Computed values

We ran DFT (r2SCAN) on λ-WFe2 (element: Fe) and found that its range of the isomer shifts of ⁵⁷Fe's sites is 0.00 mm/s and its quadrupole splitting of ⁵⁷Fe is 0.79 mm/s.